DFT results

[RPBE] O interstitial solute at the 70° (10 6̄ 4̄ 1)/(8 6̄ 2̄ 9̄) asymmetric GB in hcp-Ru, site ranked 100 of 137 from the most stable by a learned potential, 0.99 solute atoms per nm² (remark: not checked against measurements): segregation energy from its most stable site in bulk Ru (negative if bound) = -0.73 eV